According to HSE06, Ga3Al3P2Sb4 (P3m1) (-0.75% uniaxial strain along [11-20]) (remark: doubtful: the k-mesh, or the interpolation on it, may be too coarse) has a strain energy E_s of 0.588 meV atom⁻¹ and a tension-positive uniaxial stress of -0.900 GPa.
At the r2SCAN level, CaCu4P2 (R-3m) (+1% biaxial strain in the (0001) plane) shows a lowest zone-center optical phonon frequency (negative if imaginary) of 64.36 cm^-1.
At the QSGW level, Na3TeF (Pm-3m) (at 2 GPa) shows a calculated direct gap E_g,dir of 5.495 eV.
According to MACE-MPA-0+D3(BJ) (machine-learned potential), LuS2 (C2/m) has an average volume per atom of 21.1 Å3/atom.
According to N12, LiAgHgSiSe3Te (P1) has a harmonic mean of the directional hole effective masses of 0.860 m₀.
According to LDA, C11b Cr2Al (+2% uniaxial strain along [100], other dimensions held) (remark: without LO-TO splitting) has a maximum zone-center phonon frequency (no LO-TO splitting) of 396 cm^-1.
At the SevenNet-0 (machine-learned potential) level, ErIrSi3 (I4mm) shows a C44 of 26.59 GPa, a VRH Poisson's ratio of 0.403, a polycrystalline longitudinal sound velocity of 4.364 km s⁻¹, a S-wave velocity of the polycrystalline material of 1.761 km s⁻¹ and an elastic Debye temperature θ_D of 230.8 K.
According to PBEsol, NbZn2Al (P4/mmm) has a bulk resistivity at room temperature of 7.1 micro-ohm cm.
At the HSE06 level, CsKS (P42/mmc) (on the lattice of CsRbS) shows a calculated direct gap E_g,dir of 2.739 eV.
At the PBEsol level, B2 MnPd (Pm-3m) (+2% biaxial strain in the (110) plane) (remark: not the ground state) shows a lowest zone-center optical phonon frequency (negative if imaginary) of 182.7 cm^-1.
According to SevenNet-l3i5 (machine-learned potential), TiPt4 (I4/m) has a B_0 of 231 GPa.
According to MS0, chalcopyrite magnesium silicon nitride has an average volume per atom of 10.5 Å3/atom.
At the HSE06 level, HfZr2C3 (P3m1) (+1.6% biaxial strain in the (0001) plane) shows a lattice constant a of 3.634 angstrom, a c-axis lattice parameter of 8.628 angstrom, a calculated density of 6.678 g/cm^3, an average nearest-neighbor distance of 2.185 angstrom, a minimum distance from C to its nearest neighbors of 2.173 angstrom and a maximum distance from C to its first-shell neighbors of 2.211 angstrom.
At the HSE06 level, Cd3Zn4Se7 (R3m) (+2% biaxial strain in the (0001) plane, other dimensions held) shows a lowest zone-center optical phonon frequency (negative if imaginary) of 23.55 cm^-1.
According to rSCAN, dimolybdenum nitride (Mo2N) (R-3m) (at 4 GPa) has a near-Fermi-level density of states (DOS, window half-width ≈ 0.2 eV) of 0.535 states/eV per atom and a ⟨v_F⟩ of 4.132 10⁵ m/s.
At the HSE06 level, rock-salt tantalum carbide shows a near-Fermi-level density of states (DOS, window half-width ≈ 0.2 eV) of 0.258 states/eV per atom and a ⟨v_F⟩ of 11.70 10⁵ m/s.